Computed values

Task: estimate the MACE-MPA-0 (machine-learned potential) result for RbBe4P3 (R-3m).
Answer: C44 33.53 GPa, Poisson's ratio from the Hill-averaged bulk and shear moduli 0.231, aggregate compressional wave velocity V_P 6.861 km s⁻¹, polycrystalline transverse sound velocity 4.058 km s⁻¹ and Debye temperature derived from elastic moduli 529.9 K

Q: What does SevenNet-l3i5 (machine-learned potential) give for CuInSn₆ (R-3, #148) (remark: doubtful: it relaxed to a cell whose proportions differ from the given one's by over 8%)?
A: The C44 is 4.68 GPa, the Poisson's ratio from the Hill-averaged bulk and shear moduli is 0.442, the aggregate compressional wave velocity V_P is 2.663 km s⁻¹, the polycrystalline transverse sound velocity is 0.861 km s⁻¹ and the Debye temperature derived from elastic moduli is 98.00 K.

When Sc3In (P63/mmc) is measured, the Debye temperature is 343 K (from elastic constants, sound velocity).
Q: What does r²SCAN give for Sc₃In (Pm-3m, #221)?
A: The C44 is 43.22 GPa, the Poisson's ratio from the Hill-averaged bulk and shear moduli is 0.279, the aggregate compressional wave velocity V_P is 4.921 km s⁻¹, the polycrystalline transverse sound velocity is 2.725 km s⁻¹ and the Debye temperature derived from elastic moduli is 317.1 K.

Task: estimate the PBEsol result for KBrF₂ (R-3m, #166).
Answer: C44 -1.83 GPa

Q: What does PET-OMat-S (machine-learned potential) give for Mg₂ScAg (I4/mmm, #139)?
A: The C44 is 33.83 GPa, the Poisson's ratio from the Hill-averaged bulk and shear moduli is 0.316, the aggregate compressional wave velocity V_P is 4.516 km s⁻¹, the polycrystalline transverse sound velocity is 2.344 km s⁻¹ and the Debye temperature derived from elastic moduli is 283.2 K.

Task: estimate the MACE-MPA-0 (machine-learned potential) result for Mn₂Zn₂N (P4/mmm, #123).
Answer: C44 52.02 GPa, Poisson's ratio from the Hill-averaged bulk and shear moduli 0.312, aggregate compressional wave velocity V_P 4.533 km s⁻¹, polycrystalline transverse sound velocity 2.369 km s⁻¹ and Debye temperature derived from elastic moduli 338.2 K

Task: estimate the SevenNet-0 (machine-learned potential) result for PbCdSn₂Te₄ (I4/mmm, #139).
Answer: C44 10.01 GPa, Poisson's ratio from the Hill-averaged bulk and shear moduli 0.295, aggregate compressional wave velocity V_P 3.080 km s⁻¹, polycrystalline transverse sound velocity 1.662 km s⁻¹ and Debye temperature derived from elastic moduli 173.0 K

Q: What does PET-OMat-S (machine-learned potential) give for Fe₄Al₃ (I4/mmm, #139)?
A: The C44 is 112.2 GPa, the Poisson's ratio from the Hill-averaged bulk and shear moduli is 0.273, the aggregate compressional wave velocity V_P is 5.936 km s⁻¹, the polycrystalline transverse sound velocity is 3.316 km s⁻¹ and the Debye temperature derived from elastic moduli is 473.3 K.

Q: What does MACE-MPA-0 (machine-learned potential) give for Fe4Pd4Ni (I4/mmm)?
A: The C44 is 97.33 GPa, the Poisson's ratio from the Hill-averaged bulk and shear moduli is 0.330, the aggregate compressional wave velocity V_P is 5.042 km s⁻¹, the polycrystalline transverse sound velocity is 2.540 km s⁻¹ and the Debye temperature derived from elastic moduli is 354.7 K.

Q: What does PET-OMat-S (machine-learned potential) give for Li2Ta2Se3S (P3m1)?
A: The C44 is 40.70 GPa, the Poisson's ratio from the Hill-averaged bulk and shear moduli is 0.240, the aggregate compressional wave velocity V_P is 4.213 km s⁻¹, the polycrystalline transverse sound velocity is 2.465 km s⁻¹ and the Debye temperature derived from elastic moduli is 312.6 K.

Task: estimate the PET-MAD-S 1.6 (machine-learned potential) result for MgBeCd₂Te₄ (P3m1, #156) (in the MgBeZn₂Te₄ lattice).
Answer: C44 8.06 GPa, Poisson's ratio from the Hill-averaged bulk and shear moduli 0.412, aggregate compressional wave velocity V_P 3.756 km s⁻¹, polycrystalline transverse sound velocity 1.452 km s⁻¹ and Debye temperature derived from elastic moduli 160.8 K

Task: estimate the MACE-MPA-0 (machine-learned potential) result for LuInC₃N₆ (R3, #146).
Answer: C44 25.00 GPa, Poisson's ratio from the Hill-averaged bulk and shear moduli 0.358, aggregate compressional wave velocity V_P 5.616 km s⁻¹, polycrystalline transverse sound velocity 2.640 km s⁻¹ and Debye temperature derived from elastic moduli 359.5 K